Simulation summary

the gas-phase dissociation SiFClI2 → SiFI2 + Cl was studied in CCSD(T)//ωB97X-D3(BJ) (remark: not checked against measurements), where its bond dissociation energy D_0 equals 4.53 eV.
the gas-phase dissociation SiMe3(NC4H8) → SiMe2(NC4H8) + CH3 (ligand: pyrrolidino) was studied in B2GP-PLYP-D3(BJ)//ωB97X-D3(BJ) (remark: not checked against measurements), where its bond dissociation energy D_0 equals 3.78 eV.
Within r2SCAN-D4//ωB97X-D3(BJ), the gas-phase dissociation AlH2(NHMe) → AlH(NHMe) + H (remark: not checked against measurements) is found to have a bond dissociation energy D_0 of 3.46 eV.
Within B2GP-PLYP-D3(BJ)//ωB97X-D3(BJ), the gas-phase dissociation GeF(dmamp) → Ge(dmamp) + F (dmamp: 1-dimethylamino-2-methyl-2-propoxo) (remark: not checked against measurements) is found to have a bond dissociation energy D_0 of 5.72 eV.